DFT (PBEsol) predicts that Ta2ZnSi [Pmmm] has a DOS within ~0.4 eV of EF of 0.448 states/eV per atom.